a-La<sub>0.7</sub>Ta<sub>0.3</sub>O<sub>1.8</sub>–4H-SiC interface by r²SCAN with hybrid band edges (remark: a learned potential made the glass) => hole barrier 2.105 eV
Nb<sub>3</sub>Pt–aluminum phosphide (001) interface by r2SCAN => interface energy 0.82 J/m²
InAs/GaSb(001) heterojunction with an interfacial B_Ga defect, areal density 1.33 × 10¹⁴ cm⁻² by HSE06 => energy relative to the main interface site (in place of Ga, in the interior of GaSb) 0.00 eV, energy relative to the main interface site (in place of Ga, in the fourth atomic layer of GaSb) 0.00 eV, energy relative to the main interface site (in place of Ga, in the second atomic layer of GaSb) 0.01 eV
tetragonal InGaAs<sub>2</sub>(112) [zincblende (110)] on top of tetragonal cadmium germanium arsenide (110), coincidence cell 3 by r²SCAN+rVV10 with dielectric-dependent hybrid r²SCAN band edges (remark: not checked against measurements) => valence offset (film less substrate) 0.04 eV, conduction offset (film less substrate) 0.17 eV
junction between potassium tantalate and Na<sub>x</sub>Ag<sub>1−x</sub>NbO<sub>3</sub> (x = 0.5) on SrTiO<sub>3</sub>(001) by a dielectric-dependent hybrid with spin–orbit coupling (remark: this method failed a lab check: barrier for electrons) => electron barrier from the first layer into the second -0.446 eV
CoGa<sub>3</sub>–gallium antimonide (001) interface by r2SCAN => interface energy 0.80 J/m²
Ir(001) on TaN(10−11) (ε-TaN structure) by r²SCAN+rVV10 => spacing 1.53 Å
Fm-3m NiSi2(111) on Pnma SrGd2O4(101) by r²SCAN+rVV10 => shortest distance across 1.68 Å, interface dipole 2.51 eV
CsCl-type HoMg(110)/trigonal GST(0001) by r²SCAN+rVV10 (remark: this method failed a lab check: work of separation) => work of separation 1.69 J/m²
P-6m2 WN(0001) on P63mc CdSe(10-10) by r²SCAN+rVV10 (remark: this method failed a lab check: work of separation) => work of separation 1.97 J/m²
trigonal hafnium disulfide (0001)/orthorhombic disilicon dinitride oxide (110) by r²SCAN+rVV10 => work of separation 0.30 J/m², shortest distance across 2.50 Å, interface dipole -0.95 eV
P4/nmm LaOF(101) on Im-3m W(110) by r²SCAN+rVV10 (remark: this method missed its lab check) => electronic permittivity of the film along the normal 3.42
hexagonal molybdenum phosphide (10-10)/monoclinic zirconium triselenide (001) by r²SCAN+rVV10 (remark: this method failed a lab check: work of separation) => work of separation 0.35 J/m²
tetragonal AlGaAs<sub>2</sub>(100) [zincblende (110)] on top of rhombohedral copper gallium oxide (01-12) by r²SCAN+rVV10 with HSE06 band edges => valence offset (film less substrate) 0.81 eV, conduction offset (film less substrate) 0.12 eV
Ag(001) on Hf-ended SrHfO3(010) (orthorhombic perovskite structure) by r²SCAN+rVV10 => spacing 2.34 Å
tetragonal bismuth oxyselenide (112) on top of zinc-blende boron nitride (110) by r²SCAN+rVV10 with HSE06 band edges => valence offset (film less substrate) 2.74 eV
rhodium(111) bonded to rock salt-structured lithium fluoride (001) by r²SCAN+rVV10 => spacing 2.76 Å
α-BaCu<sub>2</sub>Se<sub>2</sub>(001) with a tetragonal copper dialuminide (110) overlayer by r²SCAN+rVV10 with HSE06 band edges (remark: this method failed a lab check: a barrier's change between two metals on one substrate) => electron barrier 1.19 eV, hole barrier 0.50 eV
tantalum disulfide–zinc oxide (000-1) interface by r2SCAN => interface energy -0.68 J/m²
P42/mnm MgF2(100) on Fm-3m ScN(100) by r²SCAN+rVV10 with HSE06 band edges => valence offset (film less substrate) -6.27 eV, conduction offset (film less substrate) 2.43 eV
cation-ordered rock-salt lithium orthoniobate (100)/tetragonal gold(I) iodide (001) by r²SCAN+rVV10 => work of separation 0.28 J/m², shortest distance across 3.30 Å, interface dipole -0.01 eV
cubic copper(I) bromide (110)/tetragonal Ga<sub>2</sub>AsP(100) [zincblende (110)] by r²SCAN+rVV10 => work of separation 1.14 J/m², shortest distance across 2.17 Å, interface dipole -0.03 eV
B3 beryllium telluride (110) on top of cubic gallium arsenide (110) by r²SCAN+rVV10 with dielectric-dependent hybrid r²SCAN band edges (remark: this method missed its lab check) => conduction offset (film less substrate) 0.98 eV
hexagonal tungsten disulfide (0001) on top of cubic magnesium aluminate (111) by r²SCAN+rVV10 with HSE06 band edges => valence offset (film less substrate) 0.30 eV, conduction offset (film less substrate) -5.46 eV